First-principles data

| formula | space group | system | method | remark | result | expt. |
|---|---|---|---|---|---|---|
| SnZr$_{2}$SiTe$_{2}$ | P$\bar{4}$m2, #115 | neutral vacant tin site ($\mathrm{Va_{Sn}}$), 24-atom supercell, referenced to the pure elements | r2SCAN | - | E$_{form}$ 1.89 eV | - |
| RbNaTlBi | R3m | - | rev-vdW-DF2 | - | directionally averaged hole effective mass (harmonic mean) 0.390 m₀ | - |
| Mg2GeO4 | Fddd | (001) surface, 13.5 Å film | rev-vdW-DF2 | - | electron affinity χ 3.96 eV | - |
| Y3TaPd12 | P4/mmm | neutral Pd vacancy (site 2 of 5), 32-atom cell, from the pure elements | r2SCAN+SOC | doubtful: it includes the strain energy of another functional's geometry | E$_{form}$ 2.09 eV | - |
| AgMgKSe$_{2}$ | C2/m, #12 | - | r2SCAN | - | a 6.250 angstrom; b 14.23 angstrom; cell length c 6.237 angstrom | - |
| zirconium(II) iodide | - | bromine dopant on an iodine site ($\mathrm{Br_{I}}$) (site 1 of 2) in a sheet, 1/24 substitution | LDA | - | calculated width of the largest electronic gap close to E$_{F}$ 0.405 eV; calculated energy of the lowest unoccupied state relative to the highest occupied state 0.405 eV | - |
| Ti$_{2}$Ge | P4/nmm, #129 | neutral titanium self-interstitial ($\mathrm{Ti_{i}}$), 24-atom host supercell, Ti-rich regime | HSE06 | doubtful: it includes the strain energy of another functional's geometry | E$_{form}$ 3.29 eV | - |
| SnNi$_{3}$Sc$_{2}$Ge | Pm, #6 | - | BEEF-vdW | - | cell volume per atom 16.3 Å3/atom | - |
| B$_{6}$P$_{2}$AsSb$_{3}$ | P3m1, #156 | neutral vacant antimony site ($\mathrm{Va_{Sb}}$) (site 2 of 3), supercell of 48 atoms | SOGGA | - | total magnetic moment per cell 1 μB; maximum atom-resolved spin moment 0.262 μB | - |
| Pt$_{2}$SnSSe$_{5}$ | Cm, #8 | - | r2SCAN+SOC | - | calculated band gap 0.69 eV | - |
| cadmium(II) telluride(010) slab | Pbca, #61 | 18.4 Å thick film | PBEsol | - | surface energy γ 0.18 J m⁻² | - |
| Al$_{2}$Pd(110) slab | Fm$\bar{3}$m, #225 | 10.4 Å thick film | r2SCAN | - | average distance from each atom to its closest neighbor 2.518 angstrom; extent of the slab's atomic coordinates along the surface normal 8.288 angstrom; smallest interatomic separation 2.491 angstrom | - |
| indium monoarsenide(001) slab | P4$_{2}$/mnm, #136 | 8.6 Å thick film | WC | - | electron affinity χ 4.40 eV | InAs (cubic, F-43m): electron affinity = 4.9 eV |
| strontium carbonate | R32, #155 | - | r2SCAN | doubtful | directionally averaged hole effective mass (harmonic mean) 2.783 m₀ | - |
| PdRh$_{2}$Mg$_{6}$(10$\bar{1}$0) slab | P$\bar{3}$m1, #164 | 7.8 Å thick film | r2SCAN | - | surface energy γ 1.40 J m⁻² | - |
| CuClI(100) slab | P$\bar{1}$, #2 | 12.0 Å thick film | HSE06 | doubtful: the run may have ended in a false, metastable or unconverged electronic or spin state | calculated band gap 0.00 eV | - |
| Ba4Au3Zn | Pmm2 | neutral Zn vacancy, 32-atom cell | r2SCAN | - | displacement d$_{max}$ of the most displaced host atom 0.261 angstrom | - |
| Pt$_{2}$PuSi$_{2}$ | Cmme, #67 | antimony dopant on a silicon site ($\mathrm{Sb_{Si}}$) (4-fold site), 1/12 substitution | r2SCAN | not the ground state | electronic density of states near the Fermi level (within about 0.4 eV) 0.789 states/eV per atom; spin polarization near E$_{F}$ 46.97 %; total magnetic moment per cell 31.96 μB | - |
| Mo2SnSe6 | Cm | neutral Sn-on-Mo antisite (site 2 of 2), 27-atom cell | BEEF-vdW | doubtful: the cells may differ in a second way, such as a distortion that only some of them made, so their differences needn't come from the stated change | electronic density of states near the Fermi level (within about 0.4 eV) 0.303 states/eV per atom | - |
| MgCd3SSe3 | Cm | (010) surface, 8.5 Å film | HSE06 | - | electron affinity χ 3.78 eV | - |
| W$_{2}$CaB$_{6}$ | Immm, #71 | neutral antisite calcium on the tungsten sublattice ($\mathrm{Ca_{W}}$), supercell of 27 atoms | r2SCAN+rVV10 | - | electronic density of states near the Fermi level (within about 0.4 eV) 0.218 states/eV per atom | - |
| SnPt$_{4}$Pd$_{4}$ | I4/mmm, #139 | - | SevenNet-l3i5 (machine-learned potential) | - | bulk elastic modulus 186 GPa | - |
| Rb2TeAt6 | I4/m | (101) surface, 6.7 Å film | r2SCAN | - | electron affinity χ 4.21 eV | - |
| Zn2NI | Pnma | - | HISS | - | calculated smallest direct gap 3.514 eV | - |
| AlB2 | - | (10-11) film, about 10 Å thick, with Ti for the outermost Al | LDA | - | electronic density of states near the Fermi level (within about 0.2 eV) 0.419 states/eV per atom | - |
| MoNb$_{5}$Ti$_{2}$(100) slab | I4/mmm, #139 | 11.4 Å thick film | PBEsol | - | surface energy γ 2.25 J m⁻² | - |
| RhNbO4 | P2/c | - | HISS | - | calculated smallest direct gap 3.154 eV | - |
| In$_{6}$P$_{2}$As$_{3}$Sb | Pmm2, #25 | - | N12 | - | calculated energy of the lowest unoccupied state relative to the highest occupied state 0.000 eV | - |
| Pt3Pd2Zn4 | P-3m1 | (11-20) surface, 4.3 Å film | BLYP | doubtful: it includes the strain energy of another functional's geometry | surface energy γ 0.95 J m⁻² | - |
| ZnCu$_{6}$Ni | P4/mmm, #123 | lithium dopant on a copper site ($\mathrm{Li_{Cu}}$) (site 1 of 2), 1/24 substitution | HSE06 | - | electronic density of states near the Fermi level (within about 0.4 eV) 0.258 states/eV per atom | - |
| La2ScTe2S2 | I4/mmm | - | MACE-MPA-0 (machine-learned potential) | - | formation enthalpy -1.79 eV atom⁻¹ | - |
| Ni$_{12}$V$_{2}$NbTa | Fmm2, #42 | - | SCAN+rVV10 | doubtful: it includes the strain energy of another functional's geometry | formation enthalpy -0.26 eV atom⁻¹ | - |